DFT results

We ran r²SCAN on CsKTeF6 (space group P312) and found that its strong-absorption onset (α = 10 μm⁻¹) is 4.648 eV, its reflectance at 589 nm is 4.696 %, its refractive index at a wavelength of 589 nm is 1.553, its k at 589 nm is 0.000, its refractive index at a wavelength of 193 nm is 1.344 and its k at 193 nm is 0.001.
When NaHSe (space group Ama2) is calculated with r2SCAN+D3(BJ) (remark: doubtful: it relaxed to a cell whose proportions differ from the given one's by over 8%), the strong-absorption onset (α = 10 μm⁻¹) is 4.651 eV, the reflectance at 589 nm is 10.11 %, the refractive index at a wavelength of 589 nm is 1.932, the k at 589 nm is 0.000, the refractive index at a wavelength of 193 nm is 2.258 and the k at 193 nm is 1.138.
We ran HSE on CaSbO3 (space group R-3) (shear strain of +4.5% between the [11-20] and [0001] directions) (remark: doubtful: the result may have an error that comes from the set-up or the analysis) and found that its strong-absorption onset (α = 10 μm⁻¹) is 3.164 eV.
When AgAl3In2Se8 (space group P-4) is calculated with evGW0@r2SCAN, the strong-absorption onset (α = 10 μm⁻¹) is 3.720 eV, the reflectance at 589 nm is 18.95 %, the refractive index at a wavelength of 589 nm is 2.542, the k at 589 nm is 0.000, the refractive index at a wavelength of 193 nm is 2.574 and the k at 193 nm is 1.609.
When CoGaO3 (space group P63/mmc) is calculated with GGA-PBEsol, the strong-absorption onset (α = 10 μm⁻¹) is 1.157 eV, the reflectance at 589 nm is 26.14 %, the refractive index at a wavelength of 589 nm is 2.691, the k at 589 nm is 0.975, the refractive index at a wavelength of 193 nm is 1.175 and the k at 193 nm is 1.141.
We ran r²SCAN on AuAlS2 (space group R3m) and found that its strong-absorption onset (α = 10 μm⁻¹) is 2.498 eV, its reflectance at 589 nm is 30.72 %, its refractive index at a wavelength of 589 nm is 3.483, its k at 589 nm is 0.107, its refractive index at a wavelength of 193 nm is 2.694 and its k at 193 nm is 1.752.
We ran HSE on Ba2Ga2O5 (space group Imma) and found that its strong-absorption onset (α = 10 μm⁻¹) is 4.602 eV, its reflectance at 589 nm is 11.50 %, its refractive index at a wavelength of 589 nm is 2.026, its k at 589 nm is 0.000, its refractive index at a wavelength of 193 nm is 2.271 and its k at 193 nm is 0.441.
We ran rev-vdW-DF2 on Ga5H9 (space group I4mm) (at a pressure of 1 GPa) and found that its strong-absorption onset (α = 10 μm⁻¹) is 2.498 eV, its reflectance at 589 nm is 22.56 %, its refractive index at a wavelength of 589 nm is 2.808, its k at 589 nm is 0.061, its refractive index at a wavelength of 193 nm is 1.814 and its k at 193 nm is 1.548.